DFT results

## Ga₄Al₄NP₇ in Cm, strained +2.4% in shear between [001] and [010]
DFT-PBE results
strain-induced change in total energy: 1.547 meV atom⁻¹
shear stress: 1.057 GPa

## chromium hafnium titanium nitride (Cr₂HfTiN₄) in P2/m, strained +3.6% in shear between [100] and [010]
DFT-PBEsol results
remark: doubtful
mean density of states in a window of roughly ±0.2 eV centred on EF: 0.252 states/eV per atom
spin polarization P close to the Fermi level: -61.91 %
maximum spin magnetic moment on a single atom: 2.522 μB

## KNaGa2Te4 in I422, -1% uniaxial strain along [110]
DFT-PBEsol results
a-axis lattice constant: 8.254 angstrom
lattice parameter c: 6.846 angstrom
D_calc: 5.069 g/cc
mean NN distance: 2.844 angstrom
shortest center-to-vertex distance in the Ga coordination polyhedron: 2.649 angstrom
longest Ga–X distance (X = first-shell neighbor): 2.654 angstrom

## Ti in Fm-3m
RPBE results
C44: 60.21 GPa